[r2SCAN+rVV10] amorphous SiO2 with 4.1 OH per nm², etch step (*O)2SiF2 + NH3(g) → (*O)SiF2(NH2) + *OH (NH3 breaking the Si-O back bond; once the site has reacted with 1 HF), at the Si that starts bonded to F at 1.57, F at 1.58, O at 1.59 and O at 1.61 Å, whose 1.59 Å bond breaks, 1.45 nm² cell (remark: one patch of a glass that a learned potential made; one site of one small amorphous model; other bonds change too; the surface is metastable, as it has a lower form): length of the new Si-N bond in the product = 1.71 Å, length of the new O-H bond in the product = 1.00 Å
[r2SCAN+rVV10] β-phase Si3N4(0001) with surface group densities of 6.0 nm⁻² (NH2) and 6.0 nm⁻² (NH), reaction N-SiH3* + NH3 → N-SiH2(NH2)* + H2 (co-reactant's ligand exchange; following N-H* + SiH3(NiPr2) → N-SiH3* + HNiPr2; the grafted Si is bonded to one NH of the surface), 1.50 nm² simulation cell: length of the new Si-N bond in the product = 1.73 Å, length of the new H-N bond in the product = 1.01 Å